Computed values

interstitial H near the Ge(001)/HfO₂ interface, interface 2 (lower (001) face of Ge, against HfO₂), 2.3 Å into the Ge, coordinated by 2 Ge in charge state +1 and by 1 Ge in charge state -1 by TASK (remark: one site in one model; one charge is only metastable; its depth differs with its charge; the same calculation in HSE06 missed its lab check) → transition level above valence band of Ge (+1/-1) -0.57 eV, transition level above valence band of Ge (0/-1) -1.49 eV
near-interface O vacancy in GeO₂/Ge(111), 3.0 Å from interface 1 in a-GeO₂, coordinated by 2 Ge by r²SCAN (remark: one site in one model; one charge is only metastable; the same calculation in HSE06 missed its lab check) → transition level above valence band of Ge (+1/0) -1.93 eV